{"compound": "Gd2(CN2)NI", "space_group": "Cmmm, #65", "method": "DFT-HSE06", "calculated minimum direct band gap [eV]": 2.63, "calculated band gap with SOC [eV]": 2.63}
{"compound": "Ba2SrIn2O6", "space_group": "I4/mmm, #139", "method": "DFT-HSE06", "calculated minimum direct band gap [eV]": 3.00, "calculated band gap with SOC [eV]": 2.20}
{"compound": "CsCdAuTe2", "space_group": "Cmme, #67", "method": "DFT-HSE06", "calculated minimum direct band gap [eV]": 2.73, "calculated band gap with SOC [eV]": 2.36, "calculated minimum direct band gap with spin-orbit coupling [eV]": 2.55}
{"compound": "MgV2Ir3Sb3", "space_group": "Cc, #9", "method": "DFT-HSE06", "calculated minimum direct band gap [eV]": 1.18, "calculated band gap with SOC [eV]": 1.05, "calculated minimum direct band gap with spin-orbit coupling [eV]": 1.14}
{"compound": "Ca3Te2Se", "space_group": "Immm, #71", "method": "DFT-HSE06", "calculated minimum direct band gap [eV]": 2.95, "calculated band gap with SOC [eV]": 2.10, "calculated minimum direct band gap with spin-orbit coupling [eV]": 2.80}
{"compound": "KIBr", "space_group": "I4/mmm, #139", "method": "DFT-HSE06", "calculated minimum direct band gap [eV]": 2.69, "calculated band gap with SOC [eV]": 2.38, "calculated minimum direct band gap with spin-orbit coupling [eV]": 2.38}
{"compound": "YAgMgTe3", "space_group": "P21/m, #11", "method": "DFT-HSE06", "calculated minimum direct band gap [eV]": 1.18, "calculated band gap with SOC [eV]": 0.87, "calculated minimum direct band gap with spin-orbit coupling [eV]": 1.03}
{"compound": "KAl2(PO4)2F·4H2O", "space_group": "Pba2, #32", "method": "DFT-HSE06", "calculated minimum direct band gap [eV]": 7.05, "calculated band gap with SOC [eV]": 7.05}
{"compound": "Rb3Hg2NiF9", "space_group": "P-3m1", "method": "DFT-HSE06", "calculated minimum direct band gap [eV]": 3.38, "calculated band gap with SOC [eV]": 2.92}
{"compound": "CsCu2NbTe4", "space_group": "Pna21", "method": "DFT-HSE06", "calculated minimum direct band gap [eV]": 1.73, "calculated band gap with SOC [eV]": 1.55, "calculated minimum direct band gap with spin-orbit coupling [eV]": 1.70}
{"compound": "Ce2Te4O11", "space_group": "C2/c, #15", "method": "DFT-HSE06", "calculated minimum direct band gap [eV]": 3.07}
{"compound": "RbK2Mg2F7", "space_group": "I4/mmm, #139", "method": "DFT-HSE06", "calculated minimum direct band gap [eV]": 9.14, "calculated band gap with SOC [eV]": 8.99}
{"compound": "CuNiInF6", "space_group": "P-31c", "method": "DFT-HSE06", "calculated minimum direct band gap [eV]": 1.47}
{"compound": "TlInICl", "space_group": "R3m", "method": "DFT-HSE06", "calculated minimum direct band gap [eV]": 2.07, "calculated band gap with SOC [eV]": 1.84, "calculated minimum direct band gap with spin-orbit coupling [eV]": 1.90}
{"compound": "C9H12O4", "space_group": "P1", "method": "DFT-HSE06", "calculated minimum direct band gap [eV]": 4.55, "calculated band gap with SOC [eV]": 4.55}
{"compound": "Ca(NH3BH3)2(BH4)2", "space_group": "Aea2, #41", "method": "DFT-HSE06", "calculated minimum direct band gap [eV]": 7.11, "calculated band gap with SOC [eV]": 7.08}
{"compound": "Ag2Al2TeSe3", "space_group": "C2, #5", "method": "GW (G0W0 from r2SCAN)", "calculated minimum direct band gap [eV]": 2.49, "Z(VBM)": 0.77, "spectral weight of the quasiparticle peak at the CBM": 0.80, "calculated band gap with SOC [eV]": 2.42, "calculated minimum direct band gap with spin-orbit coupling [eV]": 2.42}
{"compound": "NaSi", "space_group": "C2/c, #15", "method": "DFT-HSE06", "calculated minimum direct band gap [eV]": 1.77, "calculated band gap with SOC [eV]": 1.67}
{"compound": "CsPbInBr6", "space_group": "P312, #149", "method": "DFT-HSE06", "calculated minimum direct band gap [eV]": 3.77, "calculated band gap with SOC [eV]": 3.43, "calculated minimum direct band gap with spin-orbit coupling [eV]": 3.68}
{"compound": "SrCu(SeO3)2", "space_group": "C2/c, #15", "method": "DFT-HSE06", "calculated minimum direct band gap [eV]": 4.05}
{"compound": "PbBe2(BO3)2", "space_group": "P-1, #2", "method": "DFT-HSE06", "calculated minimum direct band gap [eV]": 5.25, "calculated band gap with SOC [eV]": 4.51, "calculated minimum direct band gap with spin-orbit coupling [eV]": 4.86}
{"compound": "TiO", "space_group": "P1", "method": "DFT-HSE06", "calculated minimum direct band gap [eV]": 1.04}
{"compound": "EuCuSeF", "space_group": "P4/nmm, #129", "method": "DFT-HSE06", "calculated minimum direct band gap [eV]": 2.03}
{"compound": "Dy6SeO12", "space_group": "R-3", "method": "DFT-HSE06", "remark": "4f levels left out", "calculated minimum direct band gap [eV]": 3.91}